{"formula": "HgSeTe7Zn7", "sg": "Pm", "case": "under uniaxial strain of +2% in the [001] direction", "xc": "r²SCAN", "electron band mass [mₑ]": 0.11}
{"formula": "B2In3N5", "sg": "R3m", "xc": "GGA-PBE", "electron band mass [mₑ]": 0.09}
{"formula": "BaCaO6Ti2", "sg": "P4/mmm", "case": "under uniaxial strain of -0.5% in the [110] direction", "xc": "GGA-PBEsol", "electron band mass [mₑ]": 0.55}
{"formula": "WMo2S6", "sg": "Cm", "xc": "GFN1-xTB (tight binding)", "remark": "doubtful", "electron band mass [mₑ]": 0.73}
{"formula": "cubic GeO3Ti", "xc": "RPBE", "remark": "doubtful", "electron band mass [mₑ]": 0.63}
{"formula": "Cu3TeS3Cl", "sg": "R3m", "case": "-2.4% biaxial strain in the (10-10) plane, other dimensions held", "xc": "GGA-PBE", "electron band mass [mₑ]": 0.61}
{"formula": "CdHgIn2Al2O8", "sg": "Pm", "case": "-2.4% biaxial strain in the (001) plane", "xc": "SCAN", "electron band mass [mₑ]": 0.23}
{"formula": "B2AlP2As", "sg": "P3m1", "xc": "MS2", "electron band mass [mₑ]": 0.38}
{"formula": "cubic Br3CsSn", "sg": "Pm-3m", "xc": "GGA-PBEsol", "remark": "doubtful: the gap is so narrow that the bands may be inverted", "electron band mass [mₑ]": 0.07}
{"formula": "CuCrO2", "sg": "C2/m", "case": "+1% biaxial strain in the (001) plane", "xc": "r²SCAN", "electron band mass [mₑ]": 0.87}
{"formula": "Bi4S3Te3", "case": "freestanding sheet, uniaxially strained in-plane by +3%, normal to a shortest lattice vector", "xc": "GGA-PBE", "electron band mass [mₑ]": 0.12}
{"formula": "cubic perovskite I3PbRb", "xc": "WC", "electron band mass [mₑ]": 0.16}
{"formula": "Ge5Si9", "sg": "Cm", "case": "strained +1.2% in shear between [001] and [010]", "xc": "PW91", "electron band mass [mₑ]": 0.26}
{"formula": "GeO4Si", "sg": "F-43m", "xc": "r²SCAN", "electron band mass [mₑ]": 0.50}
{"formula": "theta-Al2O3", "sg": "C2/m", "case": "-2% biaxial strain in the (001) plane", "xc": "GGA-PBEsol", "electron band mass [mₑ]": 0.39}
{"formula": "LaO6Y3", "sg": "R3", "case": "(0001) plane strained biaxially by +1.2%", "xc": "GGA-PBEsol", "electron band mass [mₑ]": 0.54}
{"formula": "Zn3Bi2S2Cl8", "sg": "C2/m", "xc": "r2SCAN+rVV10", "electron band mass [mₑ]": 0.76}
{"formula": "Br2F2Sn", "sg": "Cmmm", "case": "(010) plane strained biaxially by +2.4%", "xc": "r2SCAN+D3(BJ)", "electron band mass [mₑ]": 0.44}
{"formula": "AlGa2InO6", "sg": "Cm", "xc": "GGA-PBEsol", "electron band mass [mₑ]": 0.24}
{"formula": "MgO6Sr2Te", "sg": "C2/m", "xc": "GGA-PBE", "electron band mass [mₑ]": 0.44}
{"formula": "Ge2SiN4", "sg": "Pm", "case": "+2% uniaxial strain along [010], other dimensions held", "xc": "PBE+D3(BJ)", "electron band mass [mₑ]": 0.34}
{"formula": "TiSiC2", "sg": "P63mc", "case": "-3% biaxial strain in the (0001) plane, other dimensions held", "xc": "GGA-PBE", "electron band mass [mₑ]": 0.32}
{"formula": "AsPPbSn", "sg": "R3m", "xc": "revPBE+D3(BJ)", "electron band mass [mₑ]": 0.37}
{"formula": "Al3GaO6", "sg": "R-3", "case": "+2% uniaxial deformation along [11-20], cell otherwise fixed", "xc": "GGA-PBEsol", "electron band mass [mₑ]": 0.34}